crystal, space group, theory, result
Sr2Zn3Si, "Fmmm, No. 69", r2SCAN meta-GGA, spectral extent of optical hyperbolicity 0.00 eV; average interband dielectric loss factor ε″ over the 800–2500 nm band 38
Cs2HgSeBr6, "I4/mmm, No. 139", r²SCAN + SOC, r²SCAN energy gap with spin-orbit interaction 1.24 eV
NiPt5Zn6, "P2/m, No. 10", r2SCAN meta-GGA, average Bader charge of Ni -0.01 e; average Bader charge of Pt -0.73 e; average Bader charge of Zn 0.61 e
La2MgPdO6, R-3, r2SCAN meta-GGA, mean Bader basin volume V_Bader of La 17.7 Å3; mean Bader basin volume V_Bader of Mg 4.3 Å3; mean Bader basin volume V_Bader of Pd 10.3 Å3; mean Bader basin volume V_Bader of O 12.1 Å3
Ca2CuGa7, "P-4m2, No. 115", r2SCAN meta-GGA, reflectivity (450 nm) 61 %; reflectivity (550 nm) 58 %; reflectivity (633 nm) 57 %; reflectivity (650 nm) 57 %
TlMgCl3 (thallium magnesium trichloride), "Pnma, No. 62", r²SCAN+rVV10, calculated band gap Eg 3.19 eV
Gd3AgSiS7, "P63, No. 173", r2SCAN meta-GGA, average Bader charge of Ag 0.24 e; average Bader charge of Gd 1.96 e; average Bader charge of Si 2.71 e; average Bader charge of S -1.26 e
DyZn3, "Pnma, No. 62", r2SCAN meta-GGA, "ε″ (interband, 0.5 eV) 60; ε″ (interband, 0.75 eV) 43; ε″ (interband, 1 eV) 40; ε″ (interband, 1.25 eV) 32; ε″ (interband, 1.5 eV) 28; ε″ (interband, 2 eV) 20"
BaPdSi4, C2/m, r2SCAN meta-GGA, shear elastic modulus 48.2 GPa; Young's modulus E 116 GPa; lateral contraction ratio ν 0.20; D_calc 4.81 g cm⁻³; bulk modulus under hydrostatic loading 62.9 GPa; A^U 0.40
Fr3KF4, Cmmm, r²SCAN shifted to the HSE06 gap + SOC, a-axis refractive index at 589 nm 1.57; refractive index along the b axis at 589 nm 1.58; index of refraction along c at a wavelength of 589 nm 1.58
FrZnF3, "Pm-3m, No. 221", HSE06 hybrid DFT, calculated band gap Eg 5.50 eV
Sr2Cu2S3, "C2/m, No. 12", r2SCAN meta-GGA, energy above the convex hull 101 meV per atom; cohesion energy 4.29 eV/atom; D_calc 4.60 g cm⁻³
Ti5N2, "C2/c, No. 15", r2SCAN meta-GGA, "ε″ (interband, 3 eV) 14; ε″ (interband, 5 eV) 7.4"
MnGeOTe, "P21/m, No. 11", r2SCAN meta-GGA, size of the spin moment per manganese atom with spin-orbit interaction included 4.24 μ_B
Tb5CoSb2, "Pnma, No. 62", r²SCAN+rVV10, electronic density of states at the Fermi level N(EF) 0.40 per eV per atom
C2H5KN3O3PS2, "P-1, No. 2", r²SCAN+rVV10, density of states effective mass for electrons 6.3 mₑ; Nc at room temperature 4e+20 per cm³; gap to the next-higher conduction band 0.12 eV; mh 11 mₑ; DOS effective mass m*_DOS (holes) 8.4 mₑ; effective density of states for holes at room temperature 6.1e+20 per cm³